{"formula": "trigonal LaAgSeSO₈", "sg": "#156", "case": "(0001) in-plane biaxial strain of +1.2%", "xc": "r2SCAN", "V/N [Å³/atom]": 15.9}
{"formula": "HfVS2Se2", "sg": "P-3m1", "xc": "r²SCAN+rVV10", "V/N [Å³/atom]": 21.6}